At the HSE06 level, a single F-for-O substitution in an amorphous oxide with cation composition In:Ga:Zn = 4:2:3 (on O site, pre-defect bond distances 1.94 Å to Zn and 2.12/2.24/2.28 Å to In, EC − EF = 0, w.r.t. ½F₂ and ½O₂) (remark: a learned potential made the glass; not checked against measurements; one site in one model) shows a defect formation energy E^f[X^q] for q = +1 of -1.10 eV and a defect formation energy E^f[X^q] for q = -1 of -0.17 eV.
According to LDA, the polar AbA BcB configuration of parallel bilayer MoSe₂ (with -2% biaxial strain applied, stacking notation starts at the bottom, capitals mark anions) (remark: not checked against measurements) has an E_VBM − E_vac (top side) of -5.485 eV and an energy of the conduction band bottom with the top-side vacuum level set to zero of -4.263 eV.